DFT results

ordered PbMg$_{0.5}$Cd$_{0.5}$SnSe$_{3}$ (C2), -1.5% equibiaxial strain in (010), other strain components zero | HSE06 | mean nearest-neighbour distance: 2.824 Å | minimum first-shell coordination distance d$_{min}$ of Se: 2.736 Å | maximum first-shell Se–neighbour separation r$_{max}$: 3.161 Å
ordered ScAs$_{0.5}$Sb$_{0.5}$ (R$\bar{3}$m) | SevenNet-l3i5 (machine-learned potential) | cell volume per atom: 23.0 Å³/atom